First-principles data

## diamond(100)-(2×1), with one H on each dimer atom, after replacing 4.0 H per nm² by Br, in-plane supercell area: 1.01 nm2
r2SCAN+rVV10 results
remark: from a provisional projection
avg. ICOHP (C–C back bonds, intact), before modification, surface C binding 1 added Br: -10.07 eV
mean ICOHP of the intact C–C back bonds after modification, for surface C bonded to 1 added Br: -10.29 eV